| Crystal | Space group | System | Theory | Formation energy per atom [eV atom⁻¹] |
|---|---|---|---|---|
| AgTiHf | I4mm | - | RPA@r2SCAN | -0.06 |
| CdPb₃Se₄ | I4/mmm | I4mm ordered phase | DFT-PBEsol | -0.49 |
| Bi₃PdRh₄La₂ | P4̄m2 | - | DFT-PBEsol | -0.51 |
| CuNi₂ | Immm | - | DFT-HSE06 | -0.01 |